Calculated properties

Q: What does r2SCAN+rVV10 give for SSi$_3$Th$_4$ (space group I4/mmm)?
A: The shear modulus G is 53 GPa and the Young's modulus is 135 GPa.